Simulation summary

compound & space group & method & result \\
\hline
Ruddlesden–Popper SrPr$_2$Al$_2$O$_7$ & - & r2SCAN & ab-plane effective electron mass 0.54 mₑ; effective mass of electrons along the crystallographic c axis 0.82 mₑ \\
RbKTl2I4 & P2/m & r²SCAN+rVV10 & effective mass of electrons along the crystallographic a axis 0.34 mₑ; electron effective mass along b 0.34 mₑ; effective electron mass along c* 1.2 mₑ \\
Pb$_5$SnSe$_6$ & C2/m & r²SCAN+rVV10 & m$_e$* (16° from a*) 0.15 mₑ; electron effective mass perpendicular to that direction 0.16 mₑ \\
C$_{26}$H$_{28}$N$_6$O$_4$S$_2$ & P$\bar{1}$ & r²SCAN+rVV10 & conduction-band effective mass at 2° from [10$\bar{1}$] 6.8 mₑ; conduction-band effective mass at 20° from [101] 10 mₑ \\
FrPb$_2$Cl$_5$ & I4/mcm & r²SCAN+rVV10 & ab-plane effective electron mass 0.55 mₑ; effective mass of electrons along the crystallographic c axis 7.6 mₑ \\
NaAgCuF$_6$ & P4$_2$nm & r2SCAN & ab-plane effective electron mass 1.2 mₑ; effective mass of electrons along the crystallographic c axis 48 mₑ \\
Na$_2$ZrBr$_6$ & P$\bar{3}$1m & r²SCAN+rVV10 & ab-plane effective electron mass 3.6 mₑ; effective mass of electrons along the crystallographic c axis 9.9 mₑ \\
calcite-type InBO$_3$ & - & r2SCAN & ab-plane effective electron mass 0.40 mₑ; effective mass of electrons along the crystallographic c axis 0.64 mₑ \\
KTl$_2$Sc$_3$F$_{12}$ & R$\bar{3}$m & r2SCAN & ab-plane effective electron mass 8.2 mₑ \\
BaCuPuS$_3$ & Cmcm & r2SCAN & effective mass of electrons along the crystallographic c axis 2.2 mₑ; effective mass of electrons along the crystallographic a axis 4.6 mₑ; electron effective mass along b 12 mₑ \\
GdMnO3 & Pnma & r²SCAN+U & electron effective mass along b 0.60 mₑ; effective mass of electrons along the crystallographic a axis 3.8 mₑ; effective mass of electrons along the crystallographic c axis 6.1 mₑ \\
Cs5NaCl6 & C2/m & r²SCAN+rVV10 & conduction-band effective mass at 9° from [101] 0.43 mₑ; conduction-band effective mass at 8° from [10$\bar{1}$] 0.45 mₑ; electron effective mass along b 0.47 mₑ \\
NiPt2F8 & C2/m & r²SCAN+U & effective mass of electrons along the crystallographic c axis 0.66 mₑ; conduction-band effective mass along the bc-plane normal 15 mₑ \\
Ac$_3$PaP$_2$N$_8$ & P$\bar{3}$m1 & r2SCAN & ab-plane effective electron mass 19 mₑ; effective mass of electrons along the crystallographic c axis 6.7 mₑ \\
US2O9 & P-1 & r2SCAN & effective mass m$_n$* for electrons 34° away from the c axis 19 mₑ; electron effective mass at 4° from the b axis 44 mₑ \\
GaSiF5 & Immm & r2SCAN & effective mass of electrons along the crystallographic a axis 0.36 mₑ; electron effective mass along b 36 mₑ \\
HgAsP & P1 & r2SCAN & effective mass m$_n$* for electrons 4° away from the c axis 0.16 mₑ; conduction-band effective mass at 4° from [1$\bar{1}$0] 0.45 mₑ; conduction-band effective mass at 23° from [110] 1.5 mₑ \\
Ag$_3$PbF$_7$ & Cm & r2SCAN & m$_e$* (10° from a*) 0.46 mₑ; electron effective mass along b 0.52 mₑ; effective mass m$_n$* for electrons 10° away from the c axis 0.61 mₑ \\
CuMoF$_6$ & P$\bar{1}$ & r²SCAN+U & effective mass m$_n$* for electrons 43° away from the c axis 6.4 mₑ; effective mass of electrons (9° from the normal to the a–c plane) 11 mₑ; electron effective mass in a direction tilted 45 degrees from the a axis 46 mₑ \\
C22H13ClN2 & P-1 & r²SCAN+rVV10 & effective mass m$_n$* for electrons 6° away from the c axis 1.7 mₑ; conduction-band effective mass at 19° from [1$\bar{1}$0] 16 mₑ \\
Rb$_2$SnW$_3$O$_{12}$ & C2 & r2SCAN & electron effective mass along b 2.5 mₑ; electron m* at 20° relative to the a–b plane normal 2.5 mₑ \\
C$_8$H$_{20}$Br$_4$N$_2$Pb & P2$_1$/c & r²SCAN+rVV10 & electron effective mass along b 0.29 mₑ; effective mass of electrons along the crystallographic c axis 0.32 mₑ \\
Ca$_3$In$_2$(SeO$_3$)$_6$ & R$\bar{3}$c & r2SCAN & ab-plane effective electron mass 1.2 mₑ; effective mass of electrons along the crystallographic c axis 2.2 mₑ \\
K$_2$PmSmS$_4$ & P2/m & r²SCAN+rVV10 & electron m* at 3° relative to the a–b plane normal 0.74 mₑ; electron effective mass perpendicular to that direction 0.51 mₑ \\